Calculated properties

Q: What does r2SCAN on r2SCAN+rVV10 geometries give for intact adsorbed BF3 on amorphous SiO$_{2}$ surface with OH at an areal density of 4.1 nm⁻² (coverage = 0.69/nm2) (remark: one small patch, and a learned potential made the glass; the surface is metastable, as it has a lower form; at best metastable, as a reacted form is lower)?
A: The change in the vacuum energy level from the adsorbate-free to the adsorbate-covered surface is 0.55 eV.